N_C (site 2 of 3) in trigonal TiTa2V3C3 (space group P3m1, no. 156) (8.33% N) was studied in optB88-vdW, where its electronic DOS in a window of about ±0.4 eV centered on the Fermi energy equals 0.630 states/eV per atom.
Zr_Ti in delta′-dititanium nitride (space group I4_1/amd, no. 141) (1 in 20) was studied in HSE, where its electronic DOS in a window of about ±0.4 eV centered on the Fermi energy equals 0.306 states/eV per atom.